Sc3GeSe2 (Immm), (001) surface / DFT (r2SCAN) / WF 2.94 eV
hexagonal Ta3AsTe3 (12-31) surface (P63/m) / DFT-PBEsol / WF 4.32 eV
CrB-type HfAl (061) surface / DFT (r2SCAN) / WF 4.42 eV
Ti4CoN2 (C2/m), (101) surface / r²SCAN+rVV10 / WF 3.41 eV